At the r2SCAN meta-GGA level, chalcopyrite copper gallium telluride (+0.5% uniaxial strain along [110]) shows a mean electron mass of 0.07 electron masses.
At the DFT-LDA level, Mg4SnSiO8 (P3m1) (+2% uniaxial strain along [1-100], other dimensions held) shows a mean electron mass of 0.41 electron masses.